## the aqueous cleavage of the Si-C bond of SiF3-CH2Cl (a cluster model of a low-k film, as made or after a plasma) by OH⁻, 3 further explicit waters, etchant at 1 mol/L, associative path
ωB97M-V/SMD//B3LYP-D4 results
remark: this method missed its lab check; no saddle was found, so a constrained structure stands in for it; in ωB97M-V/SMD it lies below a neighboring minimum, so is no barrier from that side
Gibbs energy of activation for TS1 measured from the separated reactants (Si-O formation and H transfer, 25 °C): 29.3 kJ/mol

## α-cristobalite SiO2(101) with 4.9 single silanols per nm², band of the bend of CH bonded to two C and Ir (the highest in wavenumber of 5 such; 3 modes per cell) at the reacting site after the step O-H* + Ir(MeCp)(chd) → O-Ir(chd)* + MeCpH (chd = 1,3-cyclohexadiene), 1.6 nm² cell
r²SCAN+rVV10 results
remark: the product may have lower forms
participation of the named motion in the band: 60 %

## reaction Ni(acac)2(g) + 21/5 chd(g) → Ni(s) + 21/5 C6H6(g) + 3 C2H4(g) + 4 CO(g) + 26/5 H2(g), acac: acetylacetonate, chd: 1,3-cyclohexadiene
ωB97M-V with measured sublimation enthalpies results
remark: this method missed its lab check
ΔrH(298 K): 3.72 eV

## free-standing wurtzite (P6_3mc) ZnO(0001) slab with 7 cation layers, 2×2 cell, with 2 × (OH⁻ added on the positive face and H⁺ added on the negative face), doped with 1 Ga for Zn and 1 N for O per 36 Å² cell, dopants in the outermost cation layer at the polarization's positive face
r²SCAN+rVV10 results
remark: not checked against measurements; sensitive to the arrangement of H; the k-mesh can miss a band edge
ionization energy at the positive polar face: 5.13 eV
ionisation potential at the negatively polarised face: 4.48 eV
electron affinity (positive polarization face): 4.07 eV
E_vac − E_CBM at the negative polar face: 3.42 eV
calculated VBM–CBM gap (counting any surface states): 1.06 eV

## 2H-tungsten diselenide, nitrogen substituting for selenium neighboring rhenium substituting for tungsten, 2H polytype, at the measured lattice, charge 0, Cs symmetry, local vibrational mode: the highest of 4
r²SCAN results
ν_harm: 574 1/cm
harmonic frequency ω with nitrogen-15 substituted for the defect's nitrogen-14 atom: 555 1/cm

## exchange reaction TaH2(CH3O)3(g) + SiH4(g) → TaH3(CH3O)2(g) + SiH3OCH3(g)
CCSD(T)//ωB97X-D3(BJ) results
remark: not checked against measurements
ΔrH(298 K): 59.5 kJ/mol

## HZO (HfZrO4) (#7), fluorine substituting for oxygen neighboring tungsten substituting for hafnium, polar orthorhombic phase, Hf and Zr in alternate (001) planes, charge +1, spin 1, on the O site with 2 Hf and 1 Zr at a mean 2.11 Å, about C1 symmetry, nucleus: Hf with 7 O at 2.05 to 2.26 Å, 3.48 Å from the atom with the most spin
PBEsol on HSE06 geometries results
remark: hardly checked against measurements for such a metal; the isotropic part lacks core polarization
¹⁷⁷Hf isotropic hyperfine parameter a_iso: 7.50 MHz
¹⁷⁷Hf anisotropic hyperfine parameter b (A∥ = a + 2b): 0.39 MHz

## diamond-cubic germanium, substitutional carbon impurity neighboring a substitutional nitrogen impurity, M_tot = 1 μ_B at q = -2, M_tot = 0 μ_B at q = -3
r²SCAN results
remark: it has rearranged away from the named sites; one charge is never the lowest (negative U); depends on the cell's size; one charge would lose its carrier to a band; such energies were too low in their lab check
photon energy of vertical emission on hole capture at charge -3, if radiative: 0.43 eV

## cobalt disilicide (CoSi2), open step edge parallel to [11-2] between (111) terraces, CaF2 structure, single-trilayer step on unreconstructed (597) vicinal, complete Si/Co/Si terraces of width 13.2 Å, next-to-lowest-energy PBEsol edge termination at the center of the chemical potential window, 5-coordinate Si as its least coordinated site, stoichiometry preserved
GGA-PBEsol results
remark: the same calculation in r2SCAN+rVV10 missed its lab check
ledge formation energy per edge repeat unit: 1821 meV
ledge energy per unit length: 279.8 meV/Å

## added Mo atom in a-Y2O3, net charge +4, Fermi energy at midgap, cell average over ground-state sites
r²SCAN results
remark: not checked against measurements; a learned potential made the glass; the glass settled further in some cells
E_sol (ref. bulk Mo): 0.78 eV
dissolution energy with respect to a free Mo atom: -4.83 eV

## amorphous In-Ga-Zn oxide (In:Ga:Zn = 2:3:1), Ga atom (bonded to 5 O; to 4 O without the defect; 2.62 Å from the defect) at interstitial H (charge -1; as a hydroxyl; nearest metals In at 2.6 Å, Ga at 2.6 Å, In at 2.7 Å, Ga at 2.8 Å and In at 2.8 Å)
LAK on r²SCAN geometries results
remark: such values missed their lab check; a learned potential made the glass; metals trap two of the electrons, and in HSE06 such forms are almost never as stable as charge +1; includes a lasting rearrangement of the glass
C_Q (e²qQ/h) of ⁷¹Ga: 17.1 MHz

## amorphous In-Ga-Zn oxide (In:Ga:Zn = 3:1:1), O atom (bonded to 4 In; 2.90 Å from the defect) at interstitial H (charge -1; as H on metal; nearest metals In at 1.8 Å, In at 2.3 Å, In at 2.7 Å, In at 3.0 Å and Ga at 3.2 Å)
r²SCAN results
remark: not checked against measurements; a learned potential made the glass; usually not the lowest form at this charge; without the cell's charged background, about 0.2 eV higher per unit of positive charge; with the core hole its sign may differ
O 1s binding energy shift in the initial-state approximation, relative to the O mean in the pristine film: -0.08 eV
initial-state contribution to the O 1s binding energy shift, referenced to the same atom with no defect present: -0.11 eV